DFT results

* bare W(100) surface, one impact of a neutral 8 eV He atom, incident along the normal, on a line that passes 1.45 Å from W at the top and 1.35 Å from W 1.5 Å below the top, slab at 0 K: r²SCAN molecular dynamics (remark: one trajectory, not a mean) E<sub>kin</sub> of the remaining atoms at the final time step (177 fs) 1.41 eV, potential energy change at the end of the simulation (177 fs) 1.85 eV, energy transferred to the surrounding solid, modelled by damping, over the full 177 fs trajectory 0.40 eV
* M-phase (P21/c) HfO<sub>2</sub> (-101) film with 3 layers of metal ions and vacuum on both sides, bare: HSE06 on r²SCAN+rVV10 geometries (remark: not checked against measurements; the film left that phase as it relaxed, and what it became depends on the search; the k-mesh can miss a band edge) mean ionization potential (IP) of the top and bottom surfaces 7.95 eV, electron affinity referenced to the mean vacuum level of the two surfaces 2.32 eV, computed electronic band gap (counting any surface states) 5.62 eV
* In(NMe2)3 adsorbed on bare amorphous InGaZnO4, coverage 0.86 per nm², intact: r²SCAN+rVV10 (remark: one small patch, and a learned potential made the glass) shortest N_ads–In_surf bond distance 2.26 angstrom, shortest In_ads–O_surf bond distance 2.15 angstrom, shortest N_ads–Ga_surf bond distance 2.12 angstrom, shortest N_ads–Zn_surf bond distance 2.03 angstrom, maximum change in In–N bond length upon adsorption 0.269 angstrom, maximum change in C–N bond length upon adsorption 0.029 angstrom
* amorphous multicomponent oxide with In, Ga and Zn cations in a mole ratio of 1:1:2, O atom (bonded to 2 In and 2 Zn; 3.92 Å from the defect) at an O vacancy (charge +2; the missing O was bonded to 3 In and 1 Zn; nearest metals In at 2.1 Å, In at 2.2 Å, Zn at 2.4 Å, In at 2.8 Å and Zn at 3.5 Å): HSE06 on r²SCAN geometries (remark: such values missed their lab check; a learned potential made the glass; includes a lasting rearrangement of the glass; the sign means little, as η is near 1) ¹⁷O C_Q -2.53 MHz
* Si(111) with one H on each top Si atom, etch step (*Si)SiCl3 + HCl(g) → *SiH + SiCl4(g) (HCl breaking the last Si-Si back bond; once the site has reacted with 2 HCl), 1.15 nm² cell: rev-vdW-DF2//r²SCAN+rVV10 (remark: r2SCAN+rVV10 missed its lab check on barriers; a higher saddle may lie on the way; other bonds change too) intrinsic barrier from the adsorbed state 1.58 eV, energy of the transition state relative to the isolated reactants 1.40 eV, barrier for the reverse step, starting from the adsorbed products 2.18 eV, max_(i<j) (E<sub>j</sub> − E<sub>i</sub>) along the reaction path, including desorption 1.58 eV
* gas-phase ligand-exchange reaction Ta(CH<sub>3</sub>O)<sub>5</sub> + BH<sub>3</sub> → TaH(CH<sub>3</sub>O)<sub>4</sub> + BH<sub>2</sub>OCH<sub>3</sub>: r²SCAN-D4//ωB97X-D3(BJ) (remark: not checked against measurements) ΔH of reaction at 298 K -24.9 kJ/mol
* dissociation step *Ir(PF<sub>3</sub>)<sub>2</sub> → *Ir(PF<sub>3</sub>) + *PF<sub>3</sub> on the (110) facet of IrAl terminated by both Al and Ir: harmonic transition-state theory on optB88-vdW//rev-vdW-DF2 (remark: the same calculation in rev-vdW-DF2 missed its lab check on barriers; an earlier saddle may be higher) log10 of the forward rate constant in s⁻¹ at 200 °C -0.8, log10 of the forward rate constant in s⁻¹ at 300 °C 1.5, log10 of the forward rate constant in s⁻¹ at 400 °C 3.1, 300 °C reverse rate constant per site at unit coverages, log10(k/s⁻¹) 2.5
* Zn<sub>3</sub>La<sub>2</sub>Ge<sub>6</sub> in Cmcm, orthorhombic, r2SCAN structure, axes c < a < b: HSE06 + Boltzmann transport with a constant relaxation time (remark: the same calculation in r2SCAN missed its lab check on Hall coefficients for a constant mean free path; so anisotropic that a polycrystal's value can lie far from the mean) initial slope dρ_H/dB of the ordinary Hall resistivity for B ∥ a at 295 K (negative if electron-like) -14.1 ×10⁻¹⁰ m³/C, low-field ordinary Hall constant at 295 K for a field applied along the b direction (positive if hole-like) 13.3 ×10⁻¹⁰ m³/C, R<sub>H</sub> (ordinary, B → 0, B ∥ c, T = 295 K, negative if electron-like) -20.8 ×10⁻¹⁰ m³/C, directional mean of the ordinary Hall coefficient for ω<sub>cτ</sub> ≪ 1 at 295 K (R<sub>H</sub> < 0 for electrons) -7.19 ×10⁻¹⁰ m³/C